Task: estimate the r²SCAN result for MgV<sub>4</sub>Ru<sub>5</sub> (P4/mmm, tetragonal).
Answer: enthalpy of formation -0.3 eV atom⁻¹

Q: What does r2SCAN with independent particles and HSE06's gap give for CuAl<sub>3</sub>As<sub>2</sub>Se<sub>2</sub> (P-4m2, tetragonal) (gap: HSE06, wavelength: 1550, thickness: 500)?
A: The polarization anisotropy of the absorption onset is 0.27 eV, the optical absorption coefficient α at 1550 nm is 0.00 per μm, the theoretical maximum solar cell efficiency for a film 500 nm thick is 16.4 % and the ε<sub>∞</sub> (IPA) is 7.06.

Task: estimate the r2SCAN+U result for Ba2CaRhV2F14 (C2/c) (remark: the magnetic order is undecided).
Answer: largest atomic magnetic moment 1.51 Bohr magnetons, μ_0M_s 0.21 T and energy change from FM to the most stable non-FM ordering 0.0 meV per magnetic atom

Task: estimate the r²SCAN result for TiRu<sub>6</sub>P<sub>4</sub> (P-6m2, hexagonal).
Answer: degree of current spin polarization (negative when minority-spin dominated) 0.00 %, ħω_p (minimum over directions) 1.76 eV, maximum plasma frequency over all directions 3.99 eV, resistivity–mean free path product 22.8 10⁻¹⁶ Ω m², resistivity–mean free path product along the most favorable axis 11.0 10⁻¹⁶ Ω m² and product of bulk resistivity and mean free path along the least favourable axis 49.0 10⁻¹⁶ Ω m²

Q: What does HSE give for Rb<sub>2</sub>Sb<sub>4</sub>O<sub>11</sub> (C2/m, monoclinic)?
A: The enthalpy of formation is -1.5 eV atom⁻¹.

Q: What does r2SCAN, with independent particles give for CaCd<sub>2</sub> (Imma, orthorhombic)?
A: The k (film, λ = 365 nm) is 2.08 and the film refractive index at 365 nm is 1.12.

Task: estimate the HSE result for NaLaScSbO<sub>6</sub> (Pc, monoclinic).
Answer: calculated band gap 5.7 eV

Task: estimate the r²SCAN result for Bi<sub>2</sub>Sn<sub>2</sub>Te<sub>5</sub> (P-3m1, trigonal).
Answer: optical dielectric constant calculated with r2SCAN 28.39

Q: What does r²SCAN give for pyrochlore Cd<sub>2</sub>Ta<sub>2</sub>O<sub>7</sub>?
A: The net magnetization is 0.0 μB per atom.

Task: estimate the r2SCAN, with independent particles result for PrPdGa (Pnma, orthorhombic).
Answer: k (film, λ = 193 nm) 1.62, film refractive index at 193 nm 1.23 and thickness for OD 3 at 193 nm 69 nm

Q: What does G₀W₀@r2SCAN give for NaAg<sub>3</sub>HfTe<sub>4</sub> (P-43m, cubic)?
A: The offset of the lowest direct bandgap above the fundamental bandgap in one-shot GW before excitonic corrections is 0.41 eV.

Q: What does r2SCAN+rVV10 give for Zn2PN3 (Cmc21)?
A: The ρ is 5.44 g/cm^3, the energy relative to the most stable decomposition products is -207 meV/atom and the cohesive energy is 4.15 eV atom⁻¹.

Task: estimate the HSE result for AgCuAl2S4 (I-42m).
Answer: enthalpy of formation -0.9 eV atom⁻¹

Task: estimate the r2SCAN+rVV10 result for a (31-1)-oriented surface of Sc<sub>3</sub>Te<sub>2</sub>Se<sub>2</sub> (C2/m, monoclinic).
Answer: workfunction 4.0 eV

Task: estimate the linear response in PBEsol result for Ti4SiN2 (Cmcm).
Answer: λ 0.35

Q: What does r2SCAN+rVV10 give for a (121)-oriented surface of Ba<sub>4</sub>N<sub>2</sub>Cl<sub>5</sub> (Immm, orthorhombic)?
A: The surface energy is 0.4 J/m2.